polar o-phase (Pca21) Hf0.5Zr0.5O2 (011) film with 8 layers of metal ions and vacuum on both sides, alternating hafnium and zirconium planes, polar direction c, 1 by 2 cell of area 75 Å² in which the positive face gains 1 OH⁻ and the negative face gains 1 H⁺; r²SCAN on r²SCAN+rVV10 geometries (remark: not checked against measurements; includes the effect of the field from its faces' net charge; rough, as the bare film leaves this phase); E_ads per charge pair put on the faces of the bare film by taking up H2O (negative if favourable) 0.414 eV
a free-standing (011) film of 8 cation layers cut from polar orthorhombic (Pca21) HfO2, polar axis c, at +3% biaxial strain, with 1 × (OH⁻ added on the positive face and H⁺ added on the negative face) per 39 Å² cell; HSE06 on r²SCAN+rVV10 geometries (remark: not checked against measurements; rough, as the bare film leaves this phase); E_ads per charge pair put on the faces of the bare film by taking up H2O (negative if favourable) -0.780 eV
a free-standing (111) film of 5 cation layers cut from polar orthorhombic (Pca21) ZrO2, polar axis c, with 2 H2O taken up on each face per 46 Å² cell; one-shot HSE06 on r²SCAN+rVV10 orbitals and geometries (remark: the same calculation in r2SCAN+rVV10 missed its lab check; includes the effect of the field from its faces' net charge; it may have no barrier to the lower form; only metastable); E_ads per H2O on the clean slab (negative if exothermic) -1.190 eV